Calculated properties

Task: estimate the PET-OMat-S (machine-learned potential) result for Co7Nb (Fm-3m, no. 225).
Answer: heat of formation 0.03 eV atom⁻¹

Q: What does vdW-DF give for BaAs2Nb2O9 (I4/mmm) (remark: doubtful: it includes the strain energy of another functional's geometry)?
A: The heat of formation is -2.23 eV atom⁻¹.

Task: estimate the BEEF-vdW result for W3SeS (Cmcm).
Answer: heat of formation 0.07 eV atom⁻¹

Q: What does RPA@r²SCAN give for GaB2N2P (P3m1, no. 156)?
A: The heat of formation is -0.38 eV atom⁻¹.

Q: What does DFT (PBEsol) give for Nb2TaC (Cmmm, no. 65)?
A: The heat of formation is -0.31 eV atom⁻¹.

Q: What does WC give for In8La2SrBa5 (I4/mmm, no. 139) (remark: doubtful: it includes the strain energy of another functional's geometry)?
A: The heat of formation is -0.51 eV atom⁻¹.

Q: What does GAM give for LuBaP2O8 (P-3m1, no. 164)?
A: The heat of formation is -2.50 eV atom⁻¹.

Q: What does DFT (PBEsol) give for Hg3BeTe3S (R3m, no. 160)?
A: The heat of formation is -0.20 eV atom⁻¹.